Within LAK on r2SCAN geometries, an O atom (neighbours In at 2.05 Å (which has 6 O), In at 2.05 Å (4 O), In at 2.14 Å (7 O), Ga at 2.25 Å (5 O); 3.05 Å from the defect) at an O vacancy (charge +1; the missing O was bonded to 3 In; nearest metals In at 2.0 Å, In at 2.0 Å, In at 2.4 Å, Ga at 3.2 Å and In at 3.5 Å) in amorphous In-Ga oxide (In:Ga = 1:1) (remark: a learned potential made the glass; this form is never the stable one in HSE06) is found to have a s-like net spin within the atom's PAW radius of 0.006 electrons and a n<sub>p</sub>↑ − n<sub>p</sub>↓ within the atomic PAW sphere of 0.053 electrons.
An In atom (neighbours O at 2.05, 2.11, 2.12, 2.16 and 2.23 Å; nearest metal In at 3.28 Å; 4.94 Å from the defect) at an O vacancy (charge +1; the missing O was bonded to 1 In and 2 Zn; nearest metals In at 1.9 Å, Zn at 2.4 Å, Zn at 2.7 Å, Ga at 3.2 Å and Ga at 3.4 Å) in low-density non-crystalline InGaZnO<sub>4</sub> (mass density 4.75 g/cm³) was studied in HSE06 on r2SCAN geometries (remark: a learned potential made the glass; this form is never the stable one in HSE06), where its s-like net spin within the atom's PAW radius equals 0.006 electrons, its n<sub>p</sub>↑ − n<sub>p</sub>↓ within the atomic PAW sphere equals 0.000 electrons and its atomic d spin population ρ<sub>d</sub> within the PAW radius equals 0.000 electrons.
Within HSE06 on r2SCAN geometries, a Zn atom (neighbours O at 1.91, 1.96 and 1.96 Å; nearest metal Ga at 2.84 Å; 1.73 Å from the defect) at an O vacancy (charge +1; the missing O was bonded to 1 In, 1 Ga and 1 Zn; nearest metals Ga at 1.6 Å, Zn at 1.7 Å, In at 2.3 Å, Zn at 3.4 Å and In at 3.5 Å) in amorphous In-Ga-Zn oxide (In:Ga:Zn = 5:1:3) (remark: a learned potential made the glass; it may ionize in a larger cell; this form is never the stable one in HSE06) is found to have a s-like net spin within the atom's PAW radius of 0.030 electrons, a n<sub>p</sub>↑ − n<sub>p</sub>↓ within the atomic PAW sphere of 0.042 electrons and an atomic d spin population ρ<sub>d</sub> within the PAW radius of 0.014 electrons.
Within LAK on r2SCAN geometries, an In atom (neighbours O at 2.06, 2.07, 2.13, 2.18 and 2.21 Å; nearest metal Ga at 3.08 Å; 4.65 Å from the defect) at an O vacancy (charge +1; the missing O was bonded to 1 In and 3 Ga; nearest metals Ga at 1.8 Å, Ga at 2.1 Å, Ga at 2.5 Å, In at 2.5 Å and Ga at 3.2 Å) in amorphous In-Ga-Zn oxide (In:Ga:Zn = 1:4:1) (remark: a learned potential made the glass; this form is never the stable one in HSE06) is found to have a s-like net spin within the atom's PAW radius of 0.003 electrons, a n<sub>p</sub>↑ − n<sub>p</sub>↓ within the atomic PAW sphere of 0.000 electrons and an atomic d spin population ρ<sub>d</sub> within the PAW radius of 0.001 electrons.
An O atom (neighbours Ga at 1.96 Å (which has 4 O), Ga at 2.01 Å (5 O), In at 2.14 Å (6 O), In at 2.48 Å (6 O); 2.43 Å from the defect) at an O vacancy (charge +1; the missing O was bonded to 3 Ga; nearest metals Ga at 1.6 Å, Ga at 1.9 Å, Ga at 2.2 Å, In at 3.2 Å and Ga at 3.7 Å) in amorphous In-Ga-O with In:Ga = 1:2 was studied in HSE06 on r2SCAN geometries (remark: a learned potential made the glass; this form is never the stable one in HSE06), where its s-like net spin within the atom's PAW radius equals 0.007 electrons and its n<sub>p</sub>↑ − n<sub>p</sub>↓ within the atomic PAW sphere equals 0.036 electrons.
An O atom (neighbours Ga at 1.84 Å (which has 4 O), Ga at 1.85 Å (3 O), Zn at 2.08 Å (4 O); 2.9 Å from the defect) at an O vacancy (charge +1; the missing O was bonded to 2 Ga and 1 Zn; nearest metals Ga at 1.9 Å, Ga at 2.0 Å, Zn at 2.5 Å, Ga at 3.0 Å and Ga at 3.2 Å) in amorphous Ga-Zn-O with Ga:Zn = 5:1 was studied in HSE06 on r2SCAN geometries (remark: a learned potential made the glass; this form is never the stable one in HSE06), where its s-like net spin within the atom's PAW radius equals 0.010 electrons and its n<sub>p</sub>↑ − n<sub>p</sub>↓ within the atomic PAW sphere equals 0.094 electrons.
An O atom (neighbours Ga at 1.87 Å (which has 3 O), Ga at 1.92 Å (4 O), In at 2.19 Å (5 O); 2.37 Å from the defect) at an O vacancy (charge +1; the missing O was bonded to 1 In and 3 Ga; nearest metals Ga at 1.9 Å, Ga at 2.2 Å, Ga at 2.3 Å, In at 2.5 Å and Ga at 3.4 Å) in amorphous In-Ga-O with In:Ga = 1:5 was studied in r2SCAN meta-GGA (remark: a learned potential made the glass; this form is never the stable one in HSE06), where its s-like net spin within the atom's PAW radius equals 0.009 electrons and its n<sub>p</sub>↑ − n<sub>p</sub>↓ within the atomic PAW sphere equals 0.045 electrons.
An O atom (neighbours Zn at 1.90 Å (which has 3 O), Zn at 2.01 Å (4 O), In at 2.11 Å (4 O), In at 2.33 Å (6 O); 2.67 Å from the defect) at an O vacancy (charge +1; the missing O was bonded to 2 In and 2 Zn; nearest metals In at 2.1 Å, Zn at 2.2 Å, In at 2.3 Å, Zn at 2.5 Å and Zn at 3.5 Å) in amorphous In-Ga-Zn-O (In:Ga:Zn = 2:1:1) was studied in LAK on r2SCAN geometries (remark: a learned potential made the glass; it may ionize in a larger cell; this form is never the stable one in HSE06), where its s-like net spin within the atom's PAW radius equals 0.008 electrons and its n<sub>p</sub>↑ − n<sub>p</sub>↓ within the atomic PAW sphere equals 0.056 electrons.
Within HSE06 on r2SCAN geometries, a Ga atom (neighbours O at 1.81, 1.84, 1.90 and 1.95 Å; nearest metal Zn at 2.79 Å; 4.5 Å from the defect) at an O vacancy holding one H (charge 0; as H on metal; the missing O was bonded to 1 Ga and 3 Zn; nearest metals Ga at 1.8 Å, Zn at 2.1 Å, Zn at 2.2 Å, Zn at 3.0 Å and Ga at 3.3 Å) in amorphous Ga-Zn-O with Ga:Zn = 1:2 (remark: a learned potential made the glass; this form is never the stable one in HSE06) is found to have a s-like net spin within the atom's PAW radius of 0.002 electrons, a n<sub>p</sub>↑ − n<sub>p</sub>↓ within the atomic PAW sphere of 0.002 electrons and an atomic d spin population ρ<sub>d</sub> within the PAW radius of 0.001 electrons.
Within LAK on r2SCAN geometries, a Ga atom (neighbours O at 1.83, 1.83 and 1.85 Å; H at 1.69 Å; nearest metal Zn at 3.02 Å; 1.69 Å from the defect) at an O vacancy holding one H (charge 0; as H on metal; the missing O was bonded to 1 Ga and 3 Zn; nearest metals Zn at 1.8 Å, Ga at 1.9 Å, Zn at 2.2 Å, Zn at 2.7 Å and Zn at 3.5 Å) in amorphous In-Ga-Zn-O (In:Ga:Zn = 1:3:6) (remark: a learned potential made the glass; it may ionize in a larger cell; this form is never the stable one in HSE06) is found to have a s-like net spin within the atom's PAW radius of 0.015 electrons, a n<sub>p</sub>↑ − n<sub>p</sub>↓ within the atomic PAW sphere of 0.025 electrons and an atomic d spin population ρ<sub>d</sub> within the PAW radius of 0.004 electrons.
Within HSE06 on r2SCAN geometries, a Zn atom (neighbours O at 1.94, 1.98, 2.09 and 2.44 Å; nearest metal In at 2.95 Å; 2.01 Å from the defect) at an O vacancy (charge +1; the missing O was bonded to 1 In, 1 Ga and 1 Zn; nearest metals Ga at 1.7 Å, Zn at 2.0 Å, In at 2.5 Å, Ga at 3.1 Å and In at 3.4 Å) in amorphous In-Ga-Zn-O (In:Ga:Zn = 1:3:2) (remark: a learned potential made the glass; this form is never the stable one in HSE06) is found to have a s-like net spin within the atom's PAW radius of 0.027 electrons, a n<sub>p</sub>↑ − n<sub>p</sub>↓ within the atomic PAW sphere of 0.037 electrons and an atomic d spin population ρ<sub>d</sub> within the PAW radius of 0.010 electrons.
Within LAK on r2SCAN geometries, an O atom (neighbours Zn at 2.00 Å (which has 4 O), In at 2.12 Å (5 O), In at 2.16 Å (4 O), Zn at 2.49 Å (5 O); 2.7 Å from the defect) at an O vacancy (charge +1; the missing O was bonded to 3 In and 1 Zn; nearest metals Zn at 1.7 Å, In at 2.1 Å, In at 2.4 Å, In at 2.7 Å and In at 3.4 Å) in amorphous In-Ga-Zn oxide (In:Ga:Zn = 3:1:2) (remark: a learned potential made the glass; it may ionize in a larger cell; this form is never the stable one in HSE06) is found to have a s-like net spin within the atom's PAW radius of 0.007 electrons and a n<sub>p</sub>↑ − n<sub>p</sub>↓ within the atomic PAW sphere of 0.088 electrons.
Within HSE06 on r2SCAN geometries, an H atom (neighbours Zn at 1.68 Å (which has 3 O), Zn at 1.78 Å (3 O); nearest O at 2.66 and 2.71 Å; H at 1.98 Å) with the most spin in its sphere at an O vacancy holding two H (charge +1; as two H on metals; the missing O was bonded to 1 In and 3 Zn; nearest metals Zn at 1.9 Å, Zn at 2.1 Å, Zn at 2.2 Å, In at 2.4 Å and Zn at 3.0 Å) in amorphous In-Zn-O with In:Zn = 1:3 (remark: a learned potential made the glass; the structure isn't a minimum in HSE06; this form is never the stable one in HSE06) is found to have a s-like net spin within the atom's PAW radius of 0.166 electrons.
Within r2SCAN meta-GGA, an In atom (neighbours O at 2.12, 2.13 and 2.14 Å; nearest metal In at 3.14 Å; 1.74 Å from the defect) with the most spin in its sphere at an O vacancy (charge +1; the missing O was bonded to 1 In and 2 Ga; nearest metals In at 1.7 Å, Ga at 2.0 Å, Ga at 2.0 Å, Ga at 3.6 Å and Ga at 3.8 Å) in amorphous In-Ga-Zn-O (In:Ga:Zn = 1:2:1) (remark: a learned potential made the glass; this form is never the stable one in HSE06) is found to have a s-like net spin within the atom's PAW radius of 0.185 electrons, a n<sub>p</sub>↑ − n<sub>p</sub>↓ within the atomic PAW sphere of 0.098 electrons and an atomic d spin population ρ<sub>d</sub> within the PAW radius of -0.003 electrons.
Within HSE06 on r2SCAN geometries, an O atom (neighbours Ga at 1.88 Å (which has 4 O), In at 2.30 Å (6 O), In at 2.36 Å (6 O), In at 2.54 Å (6 O); H at 2.13 Å; 2.13 Å from the defect) at interstitial H (charge 0; as H on metal; nearest metals Ga at 1.9 Å, In at 2.4 Å, In at 2.5 Å, In at 2.6 Å and Ga at 2.9 Å) in amorphous In-Ga-Zn-O (In:Ga:Zn = 3:2:1) (remark: a learned potential made the glass; this form is never the stable one in HSE06) is found to have a s-like net spin within the atom's PAW radius of 0.005 electrons and a n<sub>p</sub>↑ − n<sub>p</sub>↓ within the atomic PAW sphere of 0.161 electrons.
An O atom (neighbours Ga at 1.90 Å (which has 4 O), Ga at 1.96 Å (4 O), Zn at 1.99 Å (3 O), Zn at 2.19 Å (4 O); 2.9 Å from the defect) at an O vacancy holding one H (charge 0; as H on metal; the missing O was bonded to 1 Ga and 2 Zn; nearest metals Ga at 1.6 Å, Zn at 1.7 Å, Zn at 2.3 Å, Ga at 3.2 Å and Ga at 3.4 Å) in amorphous Ga-Zn oxide (Ga:Zn = 1:1) was studied in LAK on r2SCAN geometries (remark: a learned potential made the glass; this form is never the stable one in HSE06), where its s-like net spin within the atom's PAW radius equals 0.004 electrons and its n<sub>p</sub>↑ − n<sub>p</sub>↓ within the atomic PAW sphere equals 0.044 electrons.
Within HSE06 on r2SCAN geometries, an O atom (neighbours Zn at 1.93 Å (which has 4 O), Zn at 1.94 Å (4 O), In at 2.17 Å (5 O), In at 2.44 Å (6 O); 2.37 Å from the defect) at interstitial H (charge 0; as H on metal; nearest metals Zn at 1.8 Å, Zn at 1.8 Å, In at 2.1 Å, Zn at 2.9 Å and In at 3.5 Å) in amorphous In-Ga-Zn-O (In:Ga:Zn = 5:1:6) (remark: a learned potential made the glass; the structure isn't a minimum in HSE06; this form is never the stable one in HSE06) is found to have a s-like net spin within the atom's PAW radius of 0.004 electrons and a n<sub>p</sub>↑ − n<sub>p</sub>↓ within the atomic PAW sphere of 0.127 electrons.
Within HSE06 on r2SCAN geometries, a Ga atom (neighbours O at 1.82, 1.85 and 1.87 Å; nearest metal In at 3.10 Å; 1.72 Å from the defect) with the most spin in its sphere at an O vacancy (charge +1; the missing O was bonded to 1 In, 1 Ga and 1 Zn; nearest metals Ga at 1.7 Å, In at 2.3 Å, Zn at 2.4 Å, In at 2.9 Å and Zn at 3.2 Å) in amorphous In-Ga-Zn-O (In:Ga:Zn = 4:2:3) (remark: a learned potential made the glass; it may ionize in a larger cell; this form is never the stable one in HSE06) is found to have a s-like net spin within the atom's PAW radius of 0.091 electrons, a n<sub>p</sub>↑ − n<sub>p</sub>↓ within the atomic PAW sphere of 0.095 electrons and an atomic d spin population ρ<sub>d</sub> within the PAW radius of 0.010 electrons.
Within r2SCAN meta-GGA, an In atom (neighbours O at 2.09, 2.13, 2.14, 2.18, 2.25 and 2.50 Å; nearest metal Ga at 3.04 Å; 3.87 Å from the defect) at an O vacancy (charge +1; the missing O was bonded to 1 In and 2 Ga; nearest metals Ga at 1.8 Å, Ga at 2.1 Å, In at 2.3 Å, In at 3.1 Å and In at 3.5 Å) in amorphous In-Ga-O with In:Ga = 2:1 (remark: a learned potential made the glass; it may ionize in a larger cell; this form is never the stable one in HSE06) is found to have a s-like net spin within the atom's PAW radius of 0.002 electrons, a n<sub>p</sub>↑ − n<sub>p</sub>↓ within the atomic PAW sphere of -0.001 electrons and an atomic d spin population ρ<sub>d</sub> within the PAW radius of 0.000 electrons.
Within r2SCAN meta-GGA, a Ga atom (neighbours O at 1.84, 1.85 and 1.88 Å; nearest metal Ga at 2.88 Å; 1.62 Å from the defect) with the most spin in its sphere at an O vacancy (charge +1; the missing O was bonded to 2 Ga and 1 Zn; nearest metals Ga at 1.6 Å, Zn at 2.0 Å, Ga at 2.5 Å, Zn at 2.9 Å and Ga at 3.1 Å) in amorphous Ga-Zn oxide (Ga:Zn = 2:1) (remark: a learned potential made the glass; this form is never the stable one in HSE06) is found to have a s-like net spin within the atom's PAW radius of 0.128 electrons, a n<sub>p</sub>↑ − n<sub>p</sub>↓ within the atomic PAW sphere of 0.126 electrons and an atomic d spin population ρ<sub>d</sub> within the PAW radius of 0.005 electrons.
An O atom (neighbours Ga at 1.77 Å (which has 4 O), Ga at 1.78 Å (3 O); 3.28 Å from the defect) at an O vacancy (charge +1; the missing O was bonded to 4 Ga; nearest metals Ga at 1.7 Å, Ga at 2.1 Å, Ga at 2.2 Å, Ga at 2.3 Å and Ga at 3.3 Å) in Ga<sub>2</sub>O<sub>3</sub> with an amorphous structure was studied in r2SCAN meta-GGA (remark: a learned potential made the glass; this form is never the stable one in HSE06), where its s-like net spin within the atom's PAW radius equals 0.003 electrons and its n<sub>p</sub>↑ − n<sub>p</sub>↓ within the atomic PAW sphere equals 0.048 electrons.
Within LAK on r2SCAN geometries, an In atom (neighbours O at 2.05, 2.05, 2.13, 2.30 and 2.61 Å; nearest metal Zn at 3.15 Å; 6.39 Å from the defect) at an O vacancy holding one H (charge 0; as H on metal; the missing O was bonded to 1 Ga and 2 Zn; nearest metals Ga at 1.8 Å, Zn at 2.1 Å, Zn at 2.7 Å, Zn at 2.8 Å and Zn at 3.7 Å) in amorphous In-Ga-Zn-O (In:Ga:Zn = 1:1:2) (remark: a learned potential made the glass; it may ionize in a larger cell; this form is never the stable one in HSE06) is found to have a s-like net spin within the atom's PAW radius of 0.002 electrons, a n<sub>p</sub>↑ − n<sub>p</sub>↓ within the atomic PAW sphere of 0.000 electrons and an atomic d spin population ρ<sub>d</sub> within the PAW radius of 0.000 electrons.
Within r2SCAN meta-GGA, an In atom (neighbours O at 2.09, 2.11, 2.11, 2.16 and 2.22 Å; nearest metal Zn at 2.96 Å; 4.81 Å from the defect) at an O vacancy holding one H (charge 0; as H on metal; the missing O was bonded to 1 Ga and 2 Zn; nearest metals Ga at 1.8 Å, Zn at 1.9 Å, Zn at 2.1 Å, Zn at 3.2 Å and Zn at 3.2 Å) in amorphous In-Ga-Zn-O (In:Ga:Zn = 1:1:4) (remark: a learned potential made the glass; this form is never the stable one in HSE06) is found to have a s-like net spin within the atom's PAW radius of 0.003 electrons, a n<sub>p</sub>↑ − n<sub>p</sub>↓ within the atomic PAW sphere of 0.002 electrons and an atomic d spin population ρ<sub>d</sub> within the PAW radius of 0.001 electrons.